First-principles data

At the PBEsol on HSE06 geometries level, As on Si's site next to a vacancy of Si in 4H-SiC (P63mc) (4H polytype, charge -1, spin 1, on the quasi-cubic site of Si and the quasi-cubic site of Si, about C1 symmetry, nucleus: C with 3 Si at 1.80 to 1.81 Å, 3.34 Å from the atom with the most spin) shows a ¹³C isotropic hyperfine parameter a_iso of 35.9 MHz, a dipolar part of the ¹³C hyperfine interaction, (A∥ − A_iso)/2 of 10.7 MHz and an atomic spin population (Voronoi partitioning) of 0.256 electrons.